Within PET-OMat-S (machine-learned potential), Hg3Mg2Zn2Se7 (space group P1) is found to have a cell volume per atom of 27.5 Å^3/atom.
TaZrC (space group P3m1) was studied in HSE06 hybrid DFT, where its theoretical Eg equals 0.00 eV.
CdZnS₂ (space group P3m1) was studied in DFT-LDA (remark: doubtful: it includes the strain energy of another functional's geometry), where its E − E(P63mc) equals 1.82 meV atom⁻¹.
Within r2SCAN meta-GGA, Y₂InCu₃O₆ (space group C2/m) (4 GPa) is found to have a total (electronic + ionic) dielectric constant of 9.6.
Within HSE06 hybrid DFT, W₃Pt₆CoCu₂ (space group Cmmm) is found to have a cell volume per atom of 14.4 Å^3/atom.
Within N12, BaHBr₂ (space group P2/m) is found to have a cell volume per atom of 28.6 Å^3/atom.
CoSnPb (space group Ima2) was studied in WC (remark: doubtful: it includes the strain energy of another functional's geometry), where its enthalpy of mixing ΔH_mix from the I4/mcm end members CoSn₂ and CoPb₂ equals 22.73 meV atom⁻¹.
Within GGA-PBEsol, Li₃ClIBr (space group Cc) (remark: doubtful) is found to have a hole effective mass (harmonic mean over directions) of 1.528 m0.
Within GGA-PBEsol, ZrNb₂C₂ (space group Immm) is found to have a Debye temperature (elastic) of 595.0 K.
Hf₄AgCu (space group P4/mmm) was studied in GGA-PBEsol, where its cell volume per atom equals 19.0 Å^3/atom.
Nb₃Ni (space group Pm-3n) was studied in r2SCAN meta-GGA, where its mass density equals 8.616 g/cm3, its average nearest-neighbor distance equals 2.608 angstrom, its lattice parameter a equals 5.066 angstrom and its mean distance d_avg of the 12 nearest atoms from the Ni site equals 2.832 angstrom.
FrScS₂ (space group P6₃/mmc) was studied in GGA-PBEsol (remark: without LO-TO splitting), where its highest phonon wavenumber at q = 0 (without LO–TO splitting) equals 350 cm^-1.
MoN (space group P6₃/mmc) ((10-10)-plane biaxial strain: +2.4%) was studied in r2SCAN meta-GGA (remark: without LO-TO splitting), where its highest phonon wavenumber at q = 0 (without LO–TO splitting) equals 561 cm^-1.
Hf2CO (space group P4/mmm) was studied in r2SCAN+rVV10, where its mean density of states in a window of roughly ±0.2 eV centred on EF equals 0.317 states/eV per atom and its Fermi velocity averaged over the Fermi surface equals 8.328 10⁵ m/s.
BaPtGe3 (space group I4mm) was studied in HSE06 hybrid DFT (remark: without LO-TO splitting), where its highest phonon wavenumber at q = 0 (without LO–TO splitting) equals 204 cm^-1.
Zn₄Se₂STe (space group Pm) was studied in r2SCAN+D4 (remark: doubtful: it includes the strain energy of another functional's geometry), where its formation enthalpy equals -0.77 eV/atom.
YSc₂InN (space group P4/mmm) (-0.75% [110] uniaxial strain) was studied in r2SCAN meta-GGA, where its lowest optical phonon frequency at Γ (imaginary shown as negative) equals 112.7 cm^-1.
TiV₂Ir (space group P4₂/mmc) was studied in HSE06 hybrid DFT (remark: doubtful: it includes the strain energy of another functional's geometry), where its formation enthalpy equals -0.62 eV/atom.
LiZrRuBi (space group F-43m) was studied in GGA-PBEsol, where its lowest optical phonon frequency at Γ (imaginary shown as negative) equals 152.2 cm^-1 and its optical birefringence (extraordinary minus ordinary) equals 0.000.
MgCdHgSe₃ (space group Cm) was studied in GGA-PBEsol, where its me* equals 0.07 m0.
LuWO₄ (space group P2/c) (+2.4% biaxial (010) strain at constant perpendicular cell length) was studied in r2SCAN meta-GGA, where its average nearest-neighbor distance equals 1.975 angstrom, its shortest bond length from Lu to its first coordination sphere equals 2.248 angstrom and its maximum distance from Lu to its first-shell neighbors equals 2.314 angstrom.
Within rMS-RPBEl, BaPbTe₂ (space group R-3m) is found to have a me* of 0.23 m0.
Within r2SCAN meta-GGA, RuAl (space group P4mm) is found to have a mean density of states in a window of roughly ±0.2 eV centred on EF of 0.667 states/eV per atom.
Within r2SCAN meta-GGA, Pd₅Sn (space group C2/m) is found to have a mass density of 11.55 g/cm3, an average nearest-neighbor distance of 2.787 angstrom, a lattice parameter a of 4.849 angstrom, a lattice constant b of 8.474 angstrom, a lattice constant c of 4.807 angstrom and a lattice parameter β (conventional cell) of 108.6 degrees.
NaGeSb (space group P6₃mc) ((0001)-plane biaxial strain: +1%) was studied in HSEsol+SOC, where its theoretical Eg^dir equals 0.751 eV, its elastic strain energy equals 1.510 meV atom⁻¹ and its mean in-plane stress (negative in compression) equals 0.871 GPa.
Ni₄Mn₃Cu (space group Fmm2) was studied in r2SCAN meta-GGA, where its magnetization M equals 1.74 μB per atom.
InGa₂BAsP₃ (space group Cm) was studied in vdW-DF2 (remark: doubtful: it includes the strain energy of another functional's geometry), where its formation enthalpy equals -0.05 eV/atom.
PdCu₄ (space group I4/m) was studied in HSE12s, where its mean density of states in a window of roughly ±0.2 eV centred on EF equals 0.235 states/eV per atom.
Ta₂MoSi₆ (space group C222) was studied in MS-B86bl, where its formation enthalpy equals -0.42 eV/atom.
Sc₃ZrAs₂ (space group P-4m2) was studied in HSE06 hybrid DFT (remark: doubtful: it includes the strain energy of another functional's geometry), where its formation enthalpy equals -1.07 eV/atom.
Within GGA-PBEsol, CdInAlSe₃Te (space group P1) is found to have a me* of 0.13 m0.
Within GGA-PBEsol, Cd₇ZnTe₈ (space group P3m1) is found to have a formation enthalpy of -0.37 eV/atom.